Simulation summary

1. gaseous IrI(CO), name: carbonyliodoiridium: ωB97X-D3(BJ) (remark: a ground state's spin is unsure) harmonic wavenumber (mode 1 of 6 in ascending order) 20 cm-1, harmonic wavenumber (mode 2 of 6 in ascending order) 208 cm-1, harmonic wavenumber (mode 3 of 6 in ascending order) 406 cm-1, harmonic wavenumber (mode 4 of 6 in ascending order) 411 cm-1, harmonic wavenumber (mode 5 of 6 in ascending order) 490 cm-1, harmonic wavenumber (mode 6 of 6 in ascending order) 2157 cm-1
2. alpha-quartz silica, Mg$_{\mathrm{Si}}$-B$_{\mathrm{Si}}$, charge -1, C1 symmetry, local vibrational mode: the 2nd highest of 4: DFT (r2SCAN) (remark: its lab check passed, but had no case like this) harmonic wavenumber 1360 cm-1, harmonic wavenumber (¹⁰B in place of ¹¹B at the defect's B) 1397 cm-1
3. Si (silicon), H$_{\mathrm{i}}$-Au$_{\mathrm{Si}}$, charge 0, Cs symmetry, local vibrational mode: the highest of 2, mainly a stretch of Au-H: RPBE at r²SCAN's lattice (remark: the ground state's spin is unsure) harmonic wavenumber (64-site cell, one k-point) 1481 cm-1
4. 4H-silicon carbide, H$_{\mathrm{i}}$-H$_{\mathrm{i}}$, 4H polytype, charge 0, C3v symmetry, local vibrational mode: the highest of 3, mainly a stretch of H-H: DFT (r2SCAN) harmonic wavenumber 4079 cm-1, harmonic wavenumber (D in place of H at both of the defect's H) 2886 cm-1
5. beta-silicon nitride, O$_{\mathrm{N}}$-C$_{\mathrm{Si}}$, charge +1, Cs symmetry, local vibrational mode: the highest of 3, mainly a stretch of N-C: HSE06 at r²SCAN's lattice harmonic wavenumber 1317 cm-1
6. hydroxylated m-HfO$_{2}$($\bar{1}$11) surface (OH coverage: 2.3 nm⁻² terminal, 2.3 nm⁻² bridging), gain peak (mostly the O-H stretch of hydrogen-bonded OH bonded to two Hf; the higher in wavenumber of 2 such) in the infrared difference spectrum (after less before, reacting groups only, field normal to the surface, 20 cm-1 line width) of the step O-H* + WF6 → O-WF5* + HF, lateral cell size 1.3 nm²: r²SCAN+rVV10 (remark: such values missed their lab check in r2SCAN+rVV10; the product may have lower forms) harmonic wavenumber 3569 cm-1
7. clean Ru(0001), band of the antisymmetric deformation of CH3 bonded to O (2 modes per cell) at the reacting site before the step OMe* + H* → MeOH (earlier: MeOH dissociates at a bond to H), lateral cell size 1.0 nm²: r²SCAN+rVV10 (remark: such values missed their lab check in r2SCAN+rVV10) harmonic wavenumber (intensity-weighted mean) 1463 cm-1, harmonic wavenumber with D in place of H 1057 cm-1
8. α-alumina, Ca$_{\mathrm{Al}}$-C$_{\mathrm{Al}}$, charge 0, C1 symmetry, local vibrational mode: the 3rd highest of 3, mostly of atoms other than the defect's C: HSE06 at r²SCAN's lattice (remark: its lab check passed, but had no case like this) harmonic wavenumber 1105 cm-1
9. pristine Ge(001)(2×1), band of the twist of SiH2 bonded to Ge and Si (mixed with the rock of SiH3 bonded to Si; wag of SiH2 bonded to Ge and Si; one mode per cell) at the reacting site after the step Si2H6(g) → Si2H5* + H* (at neighbouring atoms of two dimers in one row (bare Ge and bare Ge)), lateral cell size 2.6 nm²: rev-vdW-DF2 (remark: the product may have lower forms) harmonic wavenumber 644 cm-1
10. wurtzite GaN (space group P63mc), B on Ga's site next to interstitial H, charge +1, Cs symmetry, local vibrational mode: the 3rd highest of 13: PBEsol at r²SCAN's lattice harmonic wavenumber 937 cm-1
11. HfZrO$_{4}$ (HZO) (space group Pc), N$_{\mathrm{O}}$ defect, polar orthorhombic phase, Hf and Zr in alternate (001) planes, charge +1, at a 3-fold site of O, C1 symmetry, local vibrational mode: the only one: HSE06 at r²SCAN's lattice (remark: its lab check passed, but had no case like this; may lie within the host's longitudinal optical band) harmonic wavenumber 857 cm-1
12. gaseous HfOF⁻, singlet, anion of: fluorooxohafnium: ωB97X-D3(BJ) harmonic wavenumber (mode 1 of 3 in ascending order) 183 cm-1, harmonic wavenumber (mode 2 of 3 in ascending order) 545 cm-1, harmonic wavenumber (mode 3 of 3 in ascending order) 899 cm-1
13. hydroxylated m-ZrO$_{2}$($\bar{1}$11) surface at a bridging OH coverage of 4.5 nm⁻², band of the skeletal bend at Zr bonded to seven O (mixed with the skeletal bend at Mo bonded to Cl and four O; 3 modes per cell) at the reacting site after the step O-H* + MoO2Cl2 → O-MoO2Cl* + HCl, lateral cell size 1.3 nm²: r²SCAN+rVV10 (remark: such values missed their lab check in r2SCAN+rVV10; the product may have lower forms; less sure, as it couples to atoms that were held) harmonic wavenumber (intensity-weighted mean) 505 cm-1, harmonic wavenumber with D in place of H 503 cm-1
14. gaseous AlBr3⁻, doublet, anion of: aluminium tribromide: ωB97X-D3(BJ) harmonic wavenumber (mode 1 of 6 in ascending order) 78 cm-1, harmonic wavenumber (mode 2 of 6 in ascending order) 78 cm-1, harmonic wavenumber (mode 3 of 6 in ascending order) 125 cm-1, harmonic wavenumber (mode 4 of 6 in ascending order) 302 cm-1, harmonic wavenumber (mode 5 of 6 in ascending order) 374 cm-1, harmonic wavenumber (mode 6 of 6 in ascending order) 374 cm-1
15. C-type yttrium oxide, H$_{\mathrm{i}}$ defect, charge +1, C1 symmetry, local vibrational mode: the 3rd highest of 3, a bend or wag of H across its bond to O: DFT (r2SCAN) harmonic wavenumber 838 cm-1, harmonic wavenumber (¹⁸O in place of ¹⁶O at an O 0.99 Å from the defect's H) 837 cm-1
16. gaseous Si(OH)⁺, singlet, cation of: hydroxosilicon: ωB97X-D3(BJ) harmonic wavenumber (mode 1 of 4 in ascending order) 388 cm-1, harmonic wavenumber (mode 2 of 4 in ascending order) 393 cm-1, harmonic wavenumber (mode 3 of 4 in ascending order) 1145 cm-1, harmonic wavenumber (mode 4 of 4 in ascending order) 3851 cm-1
17. gaseous SiFI⁻, doublet, anion of: fluoroiodosilylene: ωB97X-D3(BJ) harmonic wavenumber (mode 1 of 3 in ascending order) 156 cm-1, harmonic wavenumber (mode 2 of 3 in ascending order) 282 cm-1, harmonic wavenumber (mode 3 of 3 in ascending order) 714 cm-1